Calculated properties

According to TPSS, O4SiTi (Imm2, no. 44) has a calculated smallest direct gap of 3.869 eV.

At the HSE06@PBE level, a 2D sheet of BiSbTe3 (uniaxially strained in-plane by -1.5%, normal to a shortest lattice vector) shows a calculated smallest direct gap of 1.345 eV.

At the GW (G0W0 from PBE) level, CaSe2 (I4/mmm, no. 139) shows a calculated smallest direct gap of 1.240 eV.

At the HSE06@PBE level, AlGaHfMoO8 (Cm, no. 8) shows a calculated smallest direct gap of 3.802 eV.